Simulation summary

Sr2IrO4 (space group P-62m) | DFT-r2SCAN (remark: the magnetic order is undecided) | net spin moment: 0.05 Bohr magnetons per atom [expt.: Sr2IrO4 (I41/acd): saturation moment per atom = 0.0071 μB (polycrystal, 5 K, weak ferromagnet, value at 70 kOe, magnetometry)]